| Crystal | Case | Functional | Remark | Result |
|---|---|---|---|---|
| amorphous mixed oxide of indium, gallium and zinc in the atomic proportions 1:4:1 | O atom (bonded to 1 In and 2 Ga; 3.86 Å from the defect) at interstitial H (charge -1; as H on metal; nearest metals Ga at 1.8 Å, In at 1.9 Å, Ga at 2.8 Å, Ga at 3.0 Å and Zn at 3.2 Å) | HSE06 on r2SCAN geometries | such values missed their lab check; a learned potential made the glass; usually not the lowest form at this charge | ¹⁷O quadrupole coupling C_Q (eQV_zz/h) 6.53 MHz |
| amorphous In-Zn mixed oxide with a molar In-to-Zn ratio of 1:2 | O atom (neighbours Zn at 1.93 Å (which has 4 O), In at 2.05 Å (5 O), In at 2.13 Å (6 O); 3.23 Å from the defect) at an O vacancy (charge +2; the missing O was bonded to 3 Zn; nearest metals Zn at 2.1 Å, Zn at 2.2 Å, Zn at 2.8 Å, Zn at 2.8 Å and Zn at 3.2 Å) | HSE06 on r2SCAN geometries | such values missed their lab check; a learned potential made the glass | ¹⁷O quadrupole coupling C_Q (eQV_zz/h) 3.44 MHz; η (EFG) 0.54 |
| amorphous In-Zn mixed oxide with a molar In-to-Zn ratio of 2:1 | O atom (bonded to 3 In at 2.00 to 2.11 Å), defect-free, quenched sample 7 | r2SCAN with semicore states | such values missed their lab check; a learned potential made the glass | ¹⁷O quadrupole coupling C_Q (eQV_zz/h) 4.60 MHz |
| amorphous Ga-Zn mixed oxide with a molar Ga-to-Zn ratio of 1:2 | O atom (neighbours Ga at 1.83 Å (which has 4 O), Ga at 1.89 Å (3 O), Zn at 1.98 Å (4 O); 2.81 Å from the defect) at interstitial H (charge -1; as H on metal; nearest metals Ga at 1.6 Å, Zn at 2.9 Å, Zn at 3.1 Å, Ga at 3.2 Å and Zn at 3.4 Å) | LAK on r2SCAN geometries | such values missed their lab check; a learned potential made the glass; usually not the lowest form at this charge | ¹⁷O quadrupole coupling C_Q (eQV_zz/h) 5.49 MHz; η (EFG) 0.55 |
| amorphous In-Ga mixed oxide with a molar In-to-Ga ratio of 1:2 | O atom (bonded to 2 In and 2 Ga; 3.42 Å from the defect) at interstitial H (charge -1; as a hydroxyl; nearest metals Ga at 2.3 Å, Ga at 2.5 Å, In at 2.5 Å, Ga at 2.9 Å and In at 3.0 Å) | HSE06 on r2SCAN geometries | such values missed their lab check; a learned potential made the glass; metals trap two of the electrons, and in HSE06 such forms are almost never as stable as charge +1; includes a lasting rearrangement of the glass | ¹⁷O quadrupole coupling C_Q (eQV_zz/h) 1.67 MHz |
| amorphous Ga-Zn oxide (Ga:Zn = 1:5) | O atom (bonded to 1 Ga and 2 Zn; 1.61 Å from the defect) at interstitial H (charge +1; as a hydroxyl; nearest metals Ga at 2.4 Å, Zn at 2.4 Å, Zn at 2.5 Å, Ga at 2.6 Å and Zn at 2.7 Å) | LAK on r2SCAN geometries | such values missed their lab check; a learned potential made the glass | ¹⁷O quadrupole coupling C_Q (eQV_zz/h) 3.20 MHz |
| Ga₂O₃ in the amorphous phase | O atom (bonded to 3 Ga at 1.88 to 1.95 Å), defect-free, quenched sample 6 | LAK on r2SCAN geometries | such values missed their lab check; a learned potential made the glass | ¹⁷O quadrupole coupling C_Q (eQV_zz/h) 5.25 MHz |
| amorphous In-Zn mixed oxide with a molar In-to-Zn ratio of 1:3 | O atom (bonded to 4 Zn; 3.48 Å from the defect) at interstitial H (charge +1; as a hydroxyl; nearest metals Zn at 2.2 Å, Zn at 2.5 Å, In at 2.7 Å, In at 2.8 Å and Zn at 2.8 Å) | HSE06 on r2SCAN geometries | such values missed their lab check; a learned potential made the glass | ¹⁷O quadrupole coupling C_Q (eQV_zz/h) 1.26 MHz |
| amorphous In-Zn mixed oxide with a molar In-to-Zn ratio of 5:1 | O atom (bonded to 3 In at 2.08 to 2.14 Å), defect-free, quenched sample 6 | r2SCAN with semicore states | such values missed their lab check; a learned potential made the glass | ¹⁷O quadrupole coupling C_Q (eQV_zz/h) 5.62 MHz |
| amorphous In-Ga mixed oxide with a molar In-to-Ga ratio of 2:1 | O atom (bonded to 2 In and 1 Ga at 1.86 to 2.11 Å), defect-free, quenched sample 8 | LAK on r2SCAN geometries | such values missed their lab check; a learned potential made the glass | ¹⁷O quadrupole coupling C_Q (eQV_zz/h) 3.27 MHz |
| amorphous Ga-Zn mixed oxide with a molar Ga-to-Zn ratio of 5:1 | O atom (bonded to 1 Ga and 2 Zn; 3.95 Å from the defect) at an O vacancy (charge 0; the missing O was bonded to 3 Ga; nearest metals Ga at 1.5 Å, Ga at 1.6 Å, Ga at 2.8 Å, Ga at 3.1 Å and Ga at 3.7 Å) | DFT-r2SCAN | such values missed their lab check; a learned potential made the glass | ¹⁷O quadrupole coupling C_Q (eQV_zz/h) 4.94 MHz; η (EFG) 0.68 |
| amorphous In-Ga-Zn oxide (In:Ga:Zn = 3:2:1) | O atom (bonded to 3 In and 1 Ga; 2.60 Å from the defect) at interstitial H (charge -1; as H on metal; nearest metals In at 1.8 Å, In at 1.9 Å, In at 2.7 Å, In at 3.0 Å and Zn at 3.2 Å) | LAK on r2SCAN geometries | such values missed their lab check; a learned potential made the glass; usually not the lowest form at this charge | ¹⁷O quadrupole coupling C_Q (eQV_zz/h) 4.27 MHz |
| amorphous In-Ga-Zn oxide (In:Ga:Zn = 2:3:1) | O atom (bonded to 2 Ga and 1 Zn; 3.17 Å from the defect) at an O vacancy holding one H (charge +1; as H on metal; the missing O was bonded to 1 In, 2 Ga and 1 Zn; nearest metals Ga at 2.0 Å, Zn at 2.1 Å, In at 2.3 Å, Ga at 2.4 Å and Ga at 3.4 Å) | DFT-r2SCAN | such values missed their lab check; a learned potential made the glass; includes a lasting rearrangement of the glass | ¹⁷O quadrupole coupling C_Q (eQV_zz/h) 5.28 MHz; η (EFG) 0.44 |
| amorphous In-Ga mixed oxide with a molar In-to-Ga ratio of 1:1 | O atom (bonded to 1 In and 2 Ga at 1.86 to 2.08 Å), defect-free, quenched sample 8 | LAK on r2SCAN geometries | such values missed their lab check; a learned potential made the glass | ¹⁷O quadrupole coupling C_Q (eQV_zz/h) 4.29 MHz |
| amorphous Ga-Zn mixed oxide with a molar Ga-to-Zn ratio of 1:1 | O atom (bonded to 1 Ga and 3 Zn; to 1 Ga and 2 Zn without the defect; 2.97 Å from the defect) at interstitial H (charge -1; as a hydroxyl; nearest metals Zn at 2.4 Å, Zn at 2.4 Å, Zn at 2.6 Å, Zn at 2.7 Å and Zn at 3.2 Å) | HSE06 on r2SCAN geometries | such values missed their lab check; a learned potential made the glass; metals trap two of the electrons; includes a lasting rearrangement of the glass | ¹⁷O quadrupole coupling C_Q (eQV_zz/h) -2.09 MHz |
| amorphous mixed oxide of indium, gallium and zinc in the atomic proportions 1:2:1 | O atom (bonded to 2 Ga and 1 Zn at 1.82 to 1.97 Å), defect-free, quenched sample 6 | LAK on r2SCAN geometries | such values missed their lab check; a learned potential made the glass | ¹⁷O quadrupole coupling C_Q (eQV_zz/h) -3.93 MHz |
| amorphous In-Ga-Zn oxide (In:Ga:Zn = 2:1:3) | O atom (bonded to 2 In and 2 Zn; 2.61 Å from the defect) at an O vacancy holding one H (charge +1; as H on metal; the missing O was bonded to 4 In; nearest metals In at 2.1 Å, In at 2.2 Å, In at 2.4 Å, In at 2.7 Å and Zn at 3.0 Å) | HSE06 on r2SCAN geometries | such values missed their lab check; a learned potential made the glass | ¹⁷O quadrupole coupling C_Q (eQV_zz/h) 2.69 MHz |
| In₂O₃ in the amorphous phase | O atom (bonded to 4 In; 3.28 Å from the defect) at interstitial H (charge +1; as a hydroxyl; nearest metals In at 2.4 Å, In at 2.4 Å, In at 2.5 Å, In at 2.7 Å and In at 3.5 Å) | LAK on r2SCAN geometries | such values missed their lab check; a learned potential made the glass; the structure isn't a minimum in HSE06 | ¹⁷O quadrupole coupling C_Q (eQV_zz/h) 1.91 MHz |
| amorphous In-Ga mixed oxide with a molar In-to-Ga ratio of 1:5 | O atom (bonded to 1 In and 2 Ga; 3.04 Å from the defect) at interstitial H (charge +1; as a hydroxyl; nearest metals Ga at 2.4 Å, Ga at 2.6 Å, Ga at 2.9 Å, Ga at 2.9 Å and In at 3.1 Å) | DFT-r2SCAN | such values missed their lab check; a learned potential made the glass; includes a lasting rearrangement of the glass | ¹⁷O quadrupole coupling C_Q (eQV_zz/h) 4.58 MHz; η (EFG) 0.82 |
| amorphous mixed oxide of indium, gallium and zinc in the atomic proportions 1:3:6 | O atom (bonded to 1 Ga and 3 Zn at 1.83 to 2.06 Å), defect-free, quenched sample 7 | LAK on r2SCAN geometries | such values missed their lab check; a learned potential made the glass | ¹⁷O quadrupole coupling C_Q (eQV_zz/h) 2.70 MHz |
| amorphous Ga-Zn mixed oxide with a molar Ga-to-Zn ratio of 2:1 | O atom (bonded to 2 Ga and 1 Zn; 2.48 Å from the defect) at an O vacancy holding two H (charge 0; as two H on metals; the missing O was bonded to 2 Ga and 1 Zn; nearest metals Ga at 1.7 Å, Ga at 1.9 Å, Zn at 2.0 Å, Zn at 3.0 Å and Ga at 3.1 Å) | LAK on r2SCAN geometries | such values missed their lab check; a learned potential made the glass | ¹⁷O quadrupole coupling C_Q (eQV_zz/h) 5.07 MHz |
| amorphous In-Zn mixed oxide with a molar In-to-Zn ratio of 1:1 | O atom (bonded to 2 In and 1 Zn; 3.29 Å from the defect) at interstitial H (charge -1; as H on metal; nearest metals In at 1.8 Å, In at 2.7 Å, Zn at 2.9 Å, In at 2.9 Å and Zn at 3.5 Å) | HSE06 on r2SCAN geometries | such values missed their lab check; a learned potential made the glass; the structure isn't a minimum in HSE06; usually not the lowest form at this charge | ¹⁷O quadrupole coupling C_Q (eQV_zz/h) 5.69 MHz |
| amorphous mixed oxide of indium, gallium and zinc in the atomic proportions 4:1:1 | O atom (bonded to 2 In, 1 Ga and 1 Zn; 3.01 Å from the defect) at an O vacancy (charge +2; the missing O was bonded to 4 In; nearest metals In at 2.2 Å, In at 2.4 Å, In at 2.5 Å, In at 2.7 Å and In at 3.6 Å) | DFT-r2SCAN | such values missed their lab check; a learned potential made the glass | ¹⁷O quadrupole coupling C_Q (eQV_zz/h) 2.79 MHz; η (EFG) 0.82 |
| amorphous mixed oxide of indium, gallium and zinc in the atomic proportions 1:1:2 | O atom (bonded to 1 In, 2 Ga and 1 Zn; to 2 Ga and 1 Zn without the defect; 3.61 Å from the defect) at an O vacancy (charge +2; the missing O was bonded to 1 In and 2 Ga; nearest metals Ga at 1.8 Å, In at 2.4 Å, Ga at 2.7 Å, Ga at 3.2 Å and In at 3.6 Å) | LAK on r2SCAN geometries | such values missed their lab check; a learned potential made the glass | ¹⁷O quadrupole coupling C_Q (eQV_zz/h) 2.63 MHz |